We ran LAK on cubic Ta₂CrCo (space group Fm3̄m) (with the lattice vectors of Ta₂CrRu) and found that its DOS within ~0.2 eV of EF is 0.595 states/eV per atom, its mean carrier speed at the Fermi energy is 2.860 10⁵ m/s, its spin polarization P close to the Fermi level is 66.43 % and its largest on-site spin moment is 1.686 Bohr magnetons.

When cubic MgZrAuAg (space group F4̄3m) is calculated with GGA-PBEsol, the bulk modulus K is 117 GPa.